Simulation summary

compound & system & theory & remark & result \\
\hline
amorphous In2O3 & In atom (bonded to 5 O; to 4 O without the defect; 2.59 Å from the defect) at interstitial H (charge -1; as a hydroxyl; nearest metals In at 2.3 Å, In at 2.6 Å, In at 2.7 Å, In at 2.9 Å and In at 3.0 Å) & LAK on r²SCAN geometries & such values missed their lab check, which had only other elements; a learned potential made the glass; metals trap two of the electrons, and in HSE06 such forms are almost never as stable as charge +1; includes a lasting rearrangement of the glass & ¹¹⁵In quadrupolar coupling constant C_Q -173 MHz \\
non-crystalline In-Zn oxide of metal composition In:Zn = 5:1 & In atom (bonded to 4 O; 3.85 Å from the defect) at interstitial H (charge +1; as a hydroxyl; nearest metals In at 2.6 Å, In at 2.8 Å, In at 2.9 Å, In at 2.9 Å and In at 3.1 Å) & r2SCAN meta-GGA & such values missed their lab check, which had only other elements; a learned potential made the glass & ¹¹⁵In quadrupolar coupling constant C_Q 271 MHz; η (EFG) 0.58 \\
amorphous In-Ga-Zn oxide (In:Ga:Zn = 3:1:1) & In atom (bonded to 6 O at 2.09 to 2.36 Å), defect-free, quenched sample 5 & LAK on r²SCAN geometries & such values missed their lab check, which had only other elements; a learned potential made the glass & ¹¹⁵In quadrupolar coupling constant C_Q -187 MHz \\
a-InGaZnO (In:Ga:Zn = 2:1:2) & In atom (bonded to 5 O at 2.09 to 2.23 Å), undefected host, quenched structure no. 6 & r²SCAN with semicore states & such values missed their lab check, which had only other elements; a learned potential made the glass & ¹¹⁵In quadrupolar coupling constant C_Q 99 MHz \\
non-crystalline In-Ga oxide of metal composition In:Ga = 1:1 & In atom (neighbours O at 2.07, 2.12, 2.16, 2.33 and 2.40 Å; H at 1.81 Å; nearest metal Ga at 3.01 Å; 1.81 Å from the defect) at an O vacancy holding one H (charge -1; as H on metal; the missing O was bonded to 2 In and 1 Ga; nearest metals Ga at 1.5 Å, In at 1.8 Å, In at 2.3 Å, Ga at 3.0 Å and Ga at 3.3 Å) & LAK on r²SCAN geometries & such values missed their lab check, which had only other elements; a learned potential made the glass; it may ionize in a larger cell; metals trap two of the electrons, and in HSE06 such forms are almost never as stable as charge +1; the sign means little, as η is near 1 & ¹¹⁵In quadrupolar coupling constant C_Q -190 MHz; η (EFG) 0.94 \\
a-InGaZnO (In:Ga:Zn = 4:1:1) & In atom (bonded to 6 O; 3.84 Å from the defect) at an O vacancy holding one H (charge +1; as H on metal; the missing O was bonded to 4 In; nearest metals In at 2.1 Å, In at 2.2 Å, In at 2.3 Å, In at 2.8 Å and In at 3.8 Å) & LAK on r²SCAN geometries & such values missed their lab check, which had only other elements; a learned potential made the glass & ¹¹⁵In quadrupolar coupling constant C_Q 225 MHz \\
non-crystalline In-Zn oxide of metal composition In:Zn = 1:3 & In atom (with a share of the trapped electrons; neighbours O at 2.09, 2.17 and 2.23 Å; nearest metal Zn at 2.62 Å; 2.74 Å from the defect) at interstitial H (charge -1; as a hydroxyl; nearest metals Zn at 2.3 Å, Zn at 2.5 Å, Zn at 2.7 Å, In at 2.7 Å and In at 2.7 Å) & LAK on r²SCAN geometries & such values missed their lab check, which had only other elements; a learned potential made the glass; it may ionize in a larger cell; metals trap two of the electrons, and in HSE06 such forms are almost never as stable as charge +1 & ¹¹⁵In quadrupolar coupling constant C_Q -278 MHz; η (EFG) 0.71 \\
amorphous In-Ga oxide (In:Ga = 1:2) & In atom (bonded to 6 O; 3.43 Å from the defect) at interstitial H (charge -1; as a hydroxyl; nearest metals Ga at 2.5 Å, In at 2.7 Å, Ga at 2.8 Å, Ga at 3.0 Å and In at 3.1 Å) & r2SCAN meta-GGA & such values missed their lab check, which had only other elements; a learned potential made the glass; metals trap two of the electrons, and in HSE06 such forms are almost never as stable as charge +1 & ¹¹⁵In quadrupolar coupling constant C_Q 289 MHz; η (EFG) 0.57 \\
a-InGaZnO (In:Ga:Zn = 1:1:2) & In atom (bonded to 6 O at 2.07 to 2.28 Å), undefected host, quenched structure no. 7 & r²SCAN with semicore states & such values missed their lab check, which had only other elements; a learned potential made the glass & ¹¹⁵In quadrupolar coupling constant C_Q 188 MHz \\
amorphous In-Ga-Zn oxide (In:Ga:Zn = 5:1:3) & In atom (bonded to 6 O; 3.30 Å from the defect) at an O vacancy with one H 3.7 Å away (charge +1; as H on metal; the missing O was bonded to 3 In and 1 Zn; the metals nearest to the vacant site are Zn at 1.6 Å, In at 2.1 Å, In at 2.6 Å, Zn at 3.0 Å and In at 3.0 Å) & HSE06 on r²SCAN geometries & such values missed their lab check, which had only other elements; a learned potential made the glass & ¹¹⁵In quadrupolar coupling constant C_Q -104 MHz \\
non-crystalline In-Zn oxide of metal composition In:Zn = 1:2 & In atom (bonded to 4 O; to 5 O without the defect; 2.75 Å from the defect) at an O vacancy holding one H (charge +1; as H on metal; the missing O was bonded to 2 In and 2 Zn; nearest metals Zn at 1.9 Å, In at 2.3 Å, Zn at 2.6 Å, In at 2.7 Å and Zn at 3.1 Å) & LAK on r²SCAN geometries & such values missed their lab check, which had only other elements; a learned potential made the glass & ¹¹⁵In quadrupolar coupling constant C_Q -105 MHz \\
non-crystalline In-Zn oxide of metal composition In:Zn = 2:1 & In atom (bonded to 6 O and 1 H; to 6 O without the defect; 2.01 Å from the defect) at interstitial H (charge -1; as H on metal; nearest metals Zn at 1.9 Å, In at 2.0 Å, Zn at 2.1 Å, Zn at 2.8 Å and In at 3.3 Å) & r2SCAN meta-GGA & such values missed their lab check, which had only other elements; a learned potential made the glass; usually not the lowest form at this charge; the sign means little, as η is near 1 & ¹¹⁵In quadrupolar coupling constant C_Q 109 MHz; η (EFG) 0.96 \\
amorphous In-Ga oxide (In:Ga = 3:1) & In atom (bonded to 5 O and 1 H; to 5 O without the defect; 2.00 Å from the defect) at an O vacancy holding one H (charge +1; as H on metal; the missing O was bonded to 3 In; nearest metals In at 2.2 Å, In at 2.5 Å, In at 2.6 Å, In at 2.8 Å and Ga at 3.0 Å) & r2SCAN meta-GGA & such values missed their lab check, which had only other elements; a learned potential made the glass & ¹¹⁵In quadrupolar coupling constant C_Q -183 MHz; η (EFG) 0.17 \\
a-InGaZnO (In:Ga:Zn = 5:1:6) & In atom (bonded to 6 O; 3.57 Å from the defect) at an O vacancy holding one H (charge +1; as H on metal; the missing O was bonded to 3 In and 1 Zn; nearest metals Zn at 2.0 Å, In at 2.3 Å, In at 2.4 Å, In at 2.8 Å and In at 2.8 Å) & HSE06 on r²SCAN geometries & such values missed their lab check, which had only other elements; a learned potential made the glass & ¹¹⁵In quadrupolar coupling constant C_Q 228 MHz \\
a-InGaZnO (In:Ga:Zn = 2:1:3) & In atom (with a share of the trapped electrons; neighbours O at 2.17, 2.31, 2.37 and 2.47 Å; nearest metal Zn at 3.21 Å; 1.79 Å from the defect) at an O vacancy with one H 2.6 Å away (charge -1; as H on metal; the missing O was bonded to 3 In and 1 Zn; the metals nearest to the vacant site are In at 1.8 Å, Zn at 2.3 Å, In at 2.3 Å, In at 2.6 Å and Zn at 2.8 Å) & HSE06 on r²SCAN geometries & such values missed their lab check, which had only other elements; a learned potential made the glass; it may ionize in a larger cell; metals trap two of the electrons, and in HSE06 such forms are almost never as stable as charge +1 & ¹¹⁵In quadrupolar coupling constant C_Q -318 MHz; η (EFG) 0.17 \\
non-crystalline In-Ga oxide of metal composition In:Ga = 2:1 & In atom (bonded to 5 O; 3.91 Å from the defect) at interstitial H (charge -1; as H on metal; nearest metals In at 1.8 Å, In at 2.0 Å, Ga at 2.4 Å, Ga at 3.3 Å and Ga at 3.6 Å) & r2SCAN meta-GGA & such values missed their lab check, which had only other elements; a learned potential made the glass; usually not the lowest form at this charge; the sign means little, as η is near 1 & ¹¹⁵In quadrupolar coupling constant C_Q 267 MHz; η (EFG) 0.99 \\
a-InGaZnO (In:Ga:Zn = 1:3:6) & In atom (with a share of the trapped electrons; neighbours O at 2.13, 2.17, 2.27 and 2.36 Å; nearest metal Zn at 2.61 Å; 5.11 Å from the defect) at an O vacancy holding one H (charge -1; as H on metal; the missing O was bonded to 1 Ga and 2 Zn; nearest metals Ga at 1.8 Å, Zn at 1.9 Å, Zn at 2.5 Å, Ga at 2.9 Å and Zn at 3.4 Å) & LAK on r²SCAN geometries & such values missed their lab check, which had only other elements; a learned potential made the glass; it may ionize in a larger cell; metals trap two of the electrons, and in HSE06 such forms are almost never as stable as charge +1 & ¹¹⁵In quadrupolar coupling constant C_Q -358 MHz; η (EFG) 0.71 \\
a-InGaZnO (In:Ga:Zn = 3:2:1) & In atom (bonded to 5 O; to 6 O without the defect; 3.84 Å from the defect) at interstitial H (charge -1; as a hydroxyl; nearest metals In at 2.6 Å, Ga at 2.6 Å, In at 2.6 Å, In at 2.6 Å and Ga at 2.9 Å) & LAK on r²SCAN geometries & such values missed their lab check, which had only other elements; a learned potential made the glass; it may ionize in a larger cell; metals trap two of the electrons, and in HSE06 such forms are almost never as stable as charge +1 & ¹¹⁵In quadrupolar coupling constant C_Q 274 MHz \\
a-InGaZnO (In:Ga:Zn = 2:3:1) & In atom (neighbours O at 2.07, 2.09, 2.19, 2.20 and 2.21 Å; nearest metal Ga at 3.22 Å; 1.98 Å from the defect) at an O vacancy (charge +2; the missing O was bonded to 1 In and 2 Ga; nearest metals Ga at 2.0 Å, In at 2.0 Å, Ga at 3.0 Å, Ga at 3.1 Å and Ga at 3.5 Å) & LAK on r²SCAN geometries & such values missed their lab check, which had only other elements; a learned potential made the glass & ¹¹⁵In quadrupolar coupling constant C_Q 178 MHz; η (EFG) 0.75 \\
amorphous In-Zn oxide (In:Zn = 1:5) & In atom (bonded to 5 O; 3.35 Å from the defect) at an O vacancy holding one H (charge +1; as H on metal; the missing O was bonded to 4 Zn; nearest metals Zn at 1.9 Å, Zn at 2.0 Å, Zn at 2.2 Å, Zn at 2.3 Å and Zn at 2.7 Å) & HSE06 on r²SCAN geometries & such values missed their lab check, which had only other elements; a learned potential made the glass & ¹¹⁵In quadrupolar coupling constant C_Q -168 MHz \\
a-InGaZnO (In:Ga:Zn = 4:2:3) & In atom (with a share of the trapped electrons; neighbours O at 2.18, 2.19, 2.20 and 2.30 Å; nearest metal In at 3.03 Å; 1.41 Å from the defect) at an O vacancy with one H 3.4 Å away (charge -1; as H on metal; the missing O was bonded to 1 In, 1 Ga and 2 Zn; the metals nearest to the vacant site are In at 1.4 Å, In at 2.1 Å, In at 2.1 Å, Zn at 3.0 Å and Ga at 3.4 Å) & r2SCAN meta-GGA & such values missed their lab check, which had only other elements; a learned potential made the glass; metals trap two of the electrons, and in HSE06 such forms are almost never as stable as charge +1; the sign means little, as η is near 1 & ¹¹⁵In quadrupolar coupling constant C_Q -117 MHz; η (EFG) 0.96 \\
a-InGaZnO (In:Ga:Zn = 1:4:1) & In atom (bonded to 5 O; 3.86 Å from the defect) at an O vacancy (charge +2; the missing O was bonded to 1 In and 2 Ga; nearest metals In at 1.8 Å, Ga at 2.2 Å, Ga at 2.5 Å, In at 3.2 Å and Ga at 3.5 Å) & LAK on r²SCAN geometries & such values missed their lab check, which had only other elements; a learned potential made the glass; includes a lasting rearrangement of the glass & ¹¹⁵In quadrupolar coupling constant C_Q 252 MHz \\
non-crystalline In-Zn oxide of metal composition In:Zn = 1:1 & In atom (bonded to 5 O at 2.10 to 2.27 Å), undefected host, quenched structure no. 7 & LAK on r²SCAN geometries & such values missed their lab check, which had only other elements; a learned potential made the glass & ¹¹⁵In quadrupolar coupling constant C_Q -196 MHz \\
a-InGaZnO (In:Ga:Zn = 10:1:1) & In atom (with a share of the trapped electrons; neighbours O at 2.09, 2.19 and 2.26 Å; nearest metal Ga at 2.71 Å; 2.02 Å from the defect) at an O vacancy holding one H (charge -1; as H on metal; the missing O was bonded to 4 In; nearest metals In at 2.0 Å, In at 2.5 Å, In at 2.5 Å, Ga at 2.7 Å and In at 3.2 Å) & LAK on r²SCAN geometries & such values missed their lab check, which had only other elements; a learned potential made the glass; it may ionize in a larger cell; metals trap two of the electrons, and in HSE06 such forms are almost never as stable as charge +1; includes a lasting rearrangement of the glass & ¹¹⁵In quadrupolar coupling constant C_Q -320 MHz; η (EFG) 0.60 \\